{"compound": "NaRbS", "space_group": "P42/mmc", "method": "PET-OMAD-S (machine-learned potential)", "remark": "without LO-TO splitting", "highest optical phonon frequency at Γ [1/cm]": 219}
{"compound": "Zr4NiRu", "space_group": "I422", "method": "PBEsol", "remark": "without LO-TO splitting", "highest optical phonon frequency at Γ [1/cm]": 214}
{"compound": "BeHgMg2Te6Zn2", "space_group": "C2", "system": "+2.25% shear strain between [100] and [010]", "method": "PBEsol", "remark": "without LO-TO splitting", "highest optical phonon frequency at Γ [1/cm]": 440}
{"compound": "Al3AsIn2P4", "space_group": "R3m", "method": "r2SCAN", "remark": "without LO-TO splitting", "highest optical phonon frequency at Γ [1/cm]": 445}
{"compound": "Br4F4Pb3Sn", "space_group": "Cm", "system": "-0.8% uniaxial strain along [010]", "method": "rVV10", "remark": "without LO-TO splitting", "highest optical phonon frequency at Γ [1/cm]": 337}
{"compound": "AsMgNa", "space_group": "F-43m", "method": "PBEsol", "remark": "without LO-TO splitting", "highest optical phonon frequency at Γ [1/cm]": 227}
{"compound": "HfZr2Al", "space_group": "P4/mmm", "method": "rVV10", "remark": "without LO-TO splitting", "highest optical phonon frequency at Γ [1/cm]": 244}
{"compound": "Ba2CoGa", "space_group": "R3m", "method": "SevenNet-l3i5 (machine-learned potential)", "remark": "without LO-TO splitting", "highest optical phonon frequency at Γ [1/cm]": 199}
{"compound": "ZrIrCu", "space_group": "Cmcm", "system": "at 20 GPa", "method": "PBEsol", "remark": "without LO-TO splitting", "highest optical phonon frequency at Γ [1/cm]": 282}
{"compound": "SrSnO3", "space_group": "Cmcm", "system": "+1.6% uniaxial strain along [100]", "method": "PBEsol", "remark": "without LO-TO splitting", "highest optical phonon frequency at Γ [1/cm]": 652}
{"compound": "ordered InSe2.5S0.5", "space_group": "P1", "system": "+2% uniaxial strain along [001], other dimensions held", "method": "rVV10", "remark": "without LO-TO splitting", "highest optical phonon frequency at Γ [1/cm]": 264}
{"compound": "TiNb2Mo3", "space_group": "Cmm2", "system": "+2.4% biaxial strain in the (100) plane", "method": "PBEsol", "remark": "without LO-TO splitting", "highest optical phonon frequency at Γ [1/cm]": 235}
{"compound": "CHf3Ta", "space_group": "Pm-3m", "method": "r2SCAN", "remark": "without LO-TO splitting", "highest optical phonon frequency at Γ [1/cm]": 541}
{"compound": "AlAsCdSe", "space_group": "R3m", "method": "PBEsol", "remark": "without LO-TO splitting", "highest optical phonon frequency at Γ [1/cm]": 339}
{"compound": "Pd2PtSi4", "space_group": "R-3m", "system": "at 3 GPa", "method": "PBEsol", "remark": "without LO-TO splitting", "highest optical phonon frequency at Γ [1/cm]": 350}
{"compound": "LaZn", "space_group": "Pm-3m", "system": "on the lattice of LuZn", "method": "r2SCAN", "remark": "without LO-TO splitting", "highest optical phonon frequency at Γ [1/cm]": 175}